First-principles data

CsAg2VSe3S (space group Ama2, #40) was studied in G0W0@r2SCAN (with r2SCAN's spin-orbit coupling added), where its calculated direct bandgap Eg,dir (G0W0 with SOC) equals 2.03 eV and its calculated direct QP gap minus fundamental QP gap (G_0W_0, SOC included) equals 0.11 eV. Within G0W0@r2SCAN (with r2SCAN's spin-orbit coupling added), IrAsSe (space group R-3, #148) is found to have a calculated direct bandgap Eg,dir (G0W0 with SOC) of 1.49 eV and a calculated direct QP gap minus fundamental QP gap (G_0W_0, SOC included) of 0.24 eV. AgMg3Pd(PO4)3 (space group C2/c, #15) was studied in G0W0@r2SCAN (with r2SCAN's spin-orbit coupling added), where its calculated direct bandgap Eg,dir (G0W0 with SOC) equals 3.65 eV and its calculated direct QP gap minus fundamental QP gap (G_0W_0, SOC included) equals 0.02 eV. 2H-WSeS was studied in G0W0@r2SCAN (with r2SCAN's spin-orbit coupling added), where its calculated direct bandgap Eg,dir (G0W0 with SOC) equals 1.88 eV and its calculated direct QP gap minus fundamental QP gap (G_0W_0, SOC included) equals 0.49 eV. Within G0W0@r2SCAN (with r2SCAN's spin-orbit coupling added), K5Bi4InSe2S8 (space group R-3m) is found to have a calculated direct bandgap Eg,dir (G0W0 with SOC) of 1.72 eV and a calculated direct QP gap minus fundamental QP gap (G_0W_0, SOC included) of 0.02 eV. CaLu2ZrTe6 (space group Fdd2, #43) was studied in G0W0@r2SCAN (with r2SCAN's spin-orbit coupling added), where its calculated direct bandgap Eg,dir (G0W0 with SOC) equals 0.86 eV and its calculated direct QP gap minus fundamental QP gap (G_0W_0, SOC included) equals 0.00 eV. MgZnO2 (space group Fd-3m, #227) was studied in G0W0@r2SCAN (with r2SCAN's spin-orbit coupling added), where its calculated direct bandgap Eg,dir (G0W0 with SOC) equals 5.51 eV and its calculated direct QP gap minus fundamental QP gap (G_0W_0, SOC included) equals 0.13 eV. NaLa(O2)2 (space group Pc, #7) was studied in G0W0@r2SCAN (with r2SCAN's spin-orbit coupling added), where its calculated direct bandgap Eg,dir (G0W0 with SOC) equals 6.38 eV and its calculated direct QP gap minus fundamental QP gap (G_0W_0, SOC included) equals 0.03 eV.